optB88-vdW predicts that ScTi$_{2}$B$_{6}$ (space group No. 191) has a ΔH$_{f}$ of -0.99 eV per atom.

OFR2 gives Ba$_{2}$SrY (space group No. 65) (remark: doubtful: it includes the strain energy of another functional's geometry) a ΔH$_{f}$ of 0.17 eV per atom.

r²SCAN+D3(BJ) gives Hf$_{2}$ZrSe$_{3}$Te$_{3}$ (space group No. 157) a ΔH$_{f}$ of -1.28 eV per atom.

mBEEF predicts that W3NbC4 (space group Cmm2) has a ΔH$_{f}$ of -0.10 eV per atom.

PET-OMat-S (machine-learned potential) gives Sc$_{3}$PtGa$_{5}$ (space group No. 189) a ΔH$_{f}$ of -0.77 eV per atom.

r²SCAN+SOC predicts that Y$_{6}$Zn$_{4}$GaSn (space group No. 12) (remark: doubtful: it includes the strain energy of another functional's geometry) has a ΔH$_{f}$ of -0.53 eV per atom.

DFT (LDA) predicts that ZrZn (space group No. 123) has a ΔH$_{f}$ of -0.31 eV per atom.

revTPSS gives PbMgSnTe$_{3}$ (space group No. 44) a ΔH$_{f}$ of -0.52 eV per atom.